Computed values

With DFT-r2SCAN, we obtain for Fe<sub>2</sub>TcTl [I4/mmm] (remark: the magnetic order is undecided) a magnetic moment of 0.00 Bohr magnetons per atom.
With DFT-HSE06, we obtain for CsKLi<sub>4</sub>Se<sub>2</sub>S [C2/m] a magnetic moment of 0.00 Bohr magnetons per atom.
With r2SCAN+rVV10, we obtain for KBa<sub>7</sub>Fe<sub>3</sub>GeS<sub>16</sub> [Pm] (remark: the magnetic order is undecided) a magnetic moment of 0.14 Bohr magnetons per atom.
With DFT-r2SCAN, we obtain for Hf3PtB4 [P-6m2] a magnetic moment of 0.00 Bohr magnetons per atom.
Calculations on LiMg3Ti7SiO16 [P1] with r2SCAN+U yield a magnetic moment of 0.00 Bohr magnetons per atom.
Calculations on LaTiN<sub>2</sub> [P4/nmm] with DFT-r2SCAN yield a magnetic moment of 0.00 Bohr magnetons per atom.
Calculations on ZrSnO<sub>3</sub> [R-3] with DFT-r2SCAN yield a magnetic moment of 0.00 Bohr magnetons per atom.
With HSE06+D3, we obtain for TaIBr<sub>3</sub> [C2/m] a magnetic moment of 0.00 Bohr magnetons per atom.
With DFT-r2SCAN, we obtain for TaVCo [Amm2] a magnetic moment of 0.00 Bohr magnetons per atom.
Calculations on lithium nitridotungstate [P4<sub>2</sub>/nmc] with DFT-r2SCAN yield a magnetic moment of 0.00 Bohr magnetons per atom.
With DFT-r2SCAN, we obtain for Ti<sub>4</sub>AgGa<sub>7</sub>Al<sub>4</sub> [P4/mmm] a magnetic moment of 0.00 Bohr magnetons per atom.
Calculations on anhydrous magnesium chloride [Pnnm] with DFT-r2SCAN yield a magnetic moment of 0.00 Bohr magnetons per atom.